Computed values

## low-density a-InGaZnO₄ (ρ = 5.24 g/cm³), In atom (bonded to 5 O at 2.02 to 2.19 Å), pristine, quenched model 8
HSE06 on r2SCAN geometries results
remark: such values missed their lab check, which had only other elements; a learned potential made the glass
quadrupole coupling C_Q of ¹¹⁵In: -244 MHz